Computed values

Ga1 Mn3 (space group P63/mmc), at 2 GPa; GGA-PBEsol (remark: not the ground state); change in volume: -0.918 %